Calculated properties

Task: estimate the r²SCAN result for NaLaMgWO6 (space group C2/m).
Answer: magnetic moment 0.00 μB per atom